First-principles data

Zn at an interstitial site in Sr2Al6O11 [Pnnm, #58] was studied in the study of a defect (r2SCAN, against HSE06's band edges), where its defect formation enthalpy at mid-gap EF under the growth conditions most favourable to the defect equals 1.93 eV and its ΔEf of the interstitial (EF at mid-gap, μ of the pure element) equals 1.93 eV.